Computed values

When C2Ge2Nb3Ti (P3m1) is calculated with hybrid DFT (HSE06), the electronic DOS in a window of about ±0.2 eV centered on the Fermi energy is 0.387 states/eV per atom.
When BaAl2AgGe (I4mm) is calculated with vdW-DF-C09, the electronic DOS in a window of about ±0.2 eV centered on the Fermi energy is 0.263 states/eV per atom.
We ran DFT (LDA) on AuBaGe (P-6m2) and found that its electronic DOS in a window of about ±0.2 eV centered on the Fermi energy is 0.875 states/eV per atom, its mean Fermi speed is 3.287 10⁵ m/s, its intraband plasma frequency ωp (isotropic average) is 4.044 eV, its intraband plasma frequency ωp (E ∥ ab) is 4.750 eV, its c-axis unscreened plasma energy is 1.983 eV and its orientationally averaged ρλ figure of merit is 15.65 10⁻¹⁶ Ω m².
We ran DFT (LDA) on AsGa3Sb2 (P3m1) (fixed Al3AsSb2 cell) and found that its electronic DOS in a window of about ±0.2 eV centered on the Fermi energy is 0.037 states/eV per atom.